Formula & Symmetry & Theory & E_form [eV per atom] \\
\hline
InZnNS & R3m & r2SCAN+rVV10 & -0.5 \\